Computed values

Crystal  Space group  Case  Functional  Remark  Result
entrance-channel complex of the gas-phase In(CH₃)₃ + CH₃OH → In(CH₃O)(CH₃)₂ + CH₄ protolysis  -  spin multiplicity 1  ωB97X-D3(BJ)  -  S − S(separated reactants) at 298 K and 1 bar -145.7 J/(mol K); total Hirshfeld charge of the reactant 1 fragment -0.19 e
Si vacancy close to the SiO₂/4H-SiC interface, SiO₂ covering both polar faces of the 4H-SiC  -  3.8 Å from the SiO₂/4H-SiC(0001̄) interface (C face, interface 2), on the SiC side, site bonded to 4 C  TASK  one site in one model; the same calculation in HSE06 missed its lab check  effective correlation energy U for defect charge q = -2 0.57 eV; effective correlation energy U for defect charge q = -3 0.54 eV
a Si dangling bond (backed by two Si and one O) near the interface of SiO2 on Si(001)  -  1.2 Å into the Si from interface 1, total charge 0, reaction: Si-H + H2O → Si-OH + H2  RPBE  one path at one site in one model; not checked against measurements  initial-state energy relative to the isolated neutral passivated site and gas-phase H₂O -0.12 eV; E(TS) w.r.t. isolated passivated site (q = 0) + gas-phase H₂O 1.38 eV
the fourth transition state in the aqueous cleavage of the Si-N bond of Si(NH2)2F-NHSiH3 (a cluster model of silicon nitride) by acetic acid  -  3 further explicit waters, etchant at 1 mol/L, associative path; at this point: Si-O forms  B3LYP-D4/C-PCM  -  Si–N(leaving group) distance 1.752 Å; magnitude of the imaginary vibrational frequency 62 1/cm; Si-O distance (forming bond) 2.327 Å; angle between the forming bond and the leaving-group bond 175 deg
amorphous indium gallium zinc oxide with an atomic ratio of In:Ga:Zn = 1:3:6  -  Zn atom (with a share of the trapped electrons; neighbours O at 1.98, 2.04 and 2.08 Å; nearest metal Zn at 2.71 Å; 1.64 Å from the defect) at an O vacancy (charge 0; the missing O was bonded to 1 In and 2 Zn; nearest metals Zn at 1.6 Å, Zn at 1.7 Å, In at 1.9 Å, Zn at 3.0 Å and Zn at 3.0 Å)  r²SCAN ΔSCF  not checked against measurements; a learned potential made the glass  Zn 2p core-level shift (CLS) from the mean Zn binding energy in the pristine film 0.32 eV
CH₂OH on Al/Sc-terminated Al₃Sc(111)  -  -  RPBE//rev-vdW-DF2  the same calculation in rev-vdW-DF2 missed its lab check  ΔE_f (vs. CH₄(g), H₂O(g), H₂(g)) 1.56 eV
tetragonal PbTiO3  P4mm  Fe on Ti's site, with the pure elements as reservoirs  r²SCAN with HSE06 band edges  not checked against measurements  defect formation energy at mid-gap 5.29 eV; energetically most favorable charge state, Fermi level halfway between VBM and CBM -1 e
gas-phase reaction Ir(EtCp)(cod) → IrH(cod) + cyclo[C(CHCH3)CHCHCHCH]  -  cod: 1,5-cyclooctadiene  ωB97M(2)//PBE0-D3(BJ)  not checked against measurements  molar reaction enthalpy at 298 K 381.4 kJ/mol
cubic NTi  Fm3̄m  randomly distributed Ti vacancies, defect-to-lattice-site ratio 5.8:100, corresponding to 12% of the titanium positions  LDA on PBEsol geometries  -  electronic density of states at the Fermi energy, N(E_F) 0.30 states/(eV atom)
bare CoSi2(111), ending in a Si-Co-Si trilayer  -  Si atom (in ClHSi; bonded to H and Cl, and to Co and Si of the surface) of reacted SiH2Cl2 (split into ClH2Si (on Co and Si) and Cl (on Co and Si)), coverage 0.91 per nm²  r²SCAN ΔSCF on r²SCAN+rVV10 geometries  its lab check passed, but had no case like this; other products may be lower  silicon 2p3/2 electron binding energy below the Fermi level after calibration against a single experimental peak 100.60 eV; Si 2p3/2 binding energy shift relative to the substrate peak 1.21 eV; Si 2p3/2 initial-state shift vs. the substrate line 0.79 eV; Si 2p3/2 core-level shift from the substrate line (final-state part only) 0.42 eV
the gas-phase dissociative electron attachment e⁻ + TaMe3 → TaMe2⁻ + CH3  -  -  B2GP-PLYP-D3(BJ)//ωB97X-D3(BJ)  not checked against measurements; a ground state's spin is unsure; spin-contaminated  reaction threshold energy from thermochemistry at 0 K 2.68 eV
amorphous MoO₃ with 4.1 OH/nm² (model of the native oxide on Mo)  -  reaction AcOH → OAc* + H* (by O-H scission; AcOH = acetic acid), 1.46 nm² supercell, gas pressure 10 Pa  transition-state theory on r²SCAN+rVV10  this method missed its lab check on sticking probabilities; a lower path may exist; one patch of a glass that a learned potential made; with estimated vibrations  base-10 logarithm of the Arrhenius A factor for reaction from the adsorbed precursor state in s⁻¹ at 250 °C 12.2; log10 of the surface reaction rate constant relative to the adsorbed state, k in s⁻¹, T = 250 °C 6.4
OH-terminated amorphous SiO₂ (4.1 OH/nm²)  -  reaction O-SiH(NMe2)2* + H2O → O-SiH(NMe2)(OH)* + HNMe2 (co-reactant's ligand exchange; following O-H* + SiH(NMe2)3 → O-SiH(NMe2)2* + HNMe2; the grafted Si is bonded to one O of the surface), in-plane supercell area 1.45 nm²  r²SCAN+rVV10  this method missed its lab check on barriers; a higher saddle may lie on the way; one patch of a glass that a learned potential made; the by-product is still bonded  reverse barrier height with respect to the products in their adsorbed state 0.41 eV
adsorbate-free Si(100) with tilted dimers in a p(2×2) arrangement  -  band of the C-C stretch of CH3 bonded to C (one mode per cell) at the reacting site after the step Hf(NEtMe)4 → Hf(NEtMe)3* + NEtMe*, 1.2 nm² per periodic cell  PBEsol  not checked against measurements; the product may have lower forms  IR intensity per cell with the field normal to the surface 0.1 km/mol
gas-phase ligand-exchange reaction RuF₅ + AlH₃ → RuHF₄ + AlH₂F  -  -  PBE0-D3(BJ)//ωB97X-D3(BJ)  not checked against measurements; part of the path wasn't followed, so the barrier may be higher  transition-state enthalpy at 298 K (relative to the separated reactants, quartet path) -38.7 kJ/mol
gas-phase reaction Zr(NEtMe)4 → ZrH(NEtMe)3 + MeN=CHMe  -  -  transition-state theory on PBE0-D3(BJ)  not checked against measurements; the saddle lies below the separated products  log10(k∞/s⁻¹) at 200 °C -5.3; log10(k∞/s⁻¹) at 300 °C -2.1; log10(k∞/s⁻¹) at 400 °C 0.2